Simulation summary

Task: estimate the DFT-LDA result for a nanosheet of Mo2Se7TeTi2 (remark: doubtful).
Answer: ionization potential 5.64 eV

Task: estimate the WC result for a BaH6Pb(11-20) slab [R-3m] (7.2 Å film).
Answer: ionization potential 4.71 eV